Simulation summary

Calculations on S substituting for As in ZnAs₂ (P4₃2₁2, #96) (8b lattice site, (x, y, z) = (0.0, 0.98, 0.87), growth limit where this defect forms most easily) with r2SCAN with HSE06 band edges yield a formation energy with Fermi level in mid gap of 1.61 eV.
Calculations on N substituting for As in LaAs₂ (P2₁/c, #14) (4e site at (0.46, 0.15, 0.67), most favorable growth conditions for the defect) with r2SCAN+rVV10 with HSE06 band edges yield a formation energy with Fermi level in mid gap of 2.54 eV.
With r2SCAN with HSE06 band edges, we obtain for Al substituting for Zn in Ag₂Zn₃F₈ (C2/m, #12) (2a site, fractional coordinates 0, 0, 0, growth limit where the defect forms most readily) a formation energy with Fermi level in mid gap of 0.64 eV.
Calculations on a missing Sc atom in brownmillerite Sr₂ScGaO₅ (in the growth limit that most favours this defect) with r2SCAN with HSE06 band edges yield a formation energy with Fermi level in mid gap of 1.98 eV.